First-principles data

Calculations on AlCu2Zr5 [I4/mmm, tetragonal] with DFT-PBEsol yield a ΔH_f of -0.22 eV/atom.